Calculated properties

Formula  Space group  System  Theory  Remark  Result
Hf₄CN₃  #164  -  vdW-DF2  doubtful: it includes the strain energy of another functional's geometry  formation energy -1.41 eV per atom
HfZr₂Ag  #123  (110) surface plane, 11.1 Å film  hybrid DFT (HSE06)  -  theoretical band gap 0.00 eV